Simulation summary

Crystal, Space group, System, Method, Remark, Formation energy [eV]
Mo2NiAl9, P1, "V_Al^{0} defect (site 1 of 5), pure-element reservoirs, 36-atom supercell", r2SCAN, -, 1.7
LaAl4, I4/mmm, "B_i^{0} defect, in the lanthanum-rich limit, using a cell of 25 atoms", LDA, doubtful: it includes the strain energy of another functional's geometry, 1.7
ordered In0.25Al0.75As0.5Sb0.5, Cmm2, "V_In^{0} defect, pure-element reservoirs, 32-atom supercell", SCAN+rVV10, doubtful: it includes the strain energy of another functional's geometry, 2.9
Co2PtNi2Al5, P4mm, "V_Al^{0} defect (next to 4 Co and 4 Ni), pure-element reservoirs, 40-atom supercell", r2SCAN, doubtful, 3.0
La12InSn3, P4/mmm, "V_Sn^{0} defect (site 2 of 2), pure-element reservoirs, 32-atom supercell", r2SCAN, -, 4.1
Zn10STe9, P1, "neutral Te vacancy (site 6 of 9), 40-atom cell, from the pure elements", HSE06, -, 3.2
LaCu2Sb2S2O4, I4/mmm, "V_Cu^{0} defect, pure-element reservoirs, 44-atom supercell", PET-OMat-S (machine-learned potential), doubtful: it includes the strain energy of another functional's geometry, 0.9
TiWAlC, P-6m2, "V_Al^{0} defect (next to 6 Al and 6 W), pure-element reservoirs, 32-atom supercell", SevenNet-l3i5 (machine-learned potential), -, 2.0
Pd4Cu3Sn2, C2/m, "Sn_Cu^{0} defect (next to 8 Pd and 4 Sn), pure-element reservoirs, 36-atom supercell", r2SCAN, -, 0.8
Sr4Pt3Ga, Pmm2, "V_Sr^{0} defect (next to 6 Pt), pure-element reservoirs, 32-atom supercell", r²SCAN+SOC, doubtful: it includes the strain energy of another functional's geometry, 3.2
ordered W0.25Mo0.75SSe, Pmm2, "Mo_Se^{0} defect (next to 3 Mo), pure-element reservoirs, 24-atom supercell", r²SCAN+rVV10, -, 4.8
Sr3Al11, Immm, "V_Al^{0} defect (5-fold site), in the aluminum-rich limit, using a cell of 42 atoms", LDA, doubtful: it includes the strain energy of another functional's geometry, 1.0